Simulation summary

Calculations on Ru₂NiAl₃ in P-3m1, #164 (pressurized to 7.5 GPa) with hybrid DFT (HSE06) yield a near-Fermi-level density of states (DOS, window half-width ≈ 0.2 eV) of 0.175 states/eV per atom.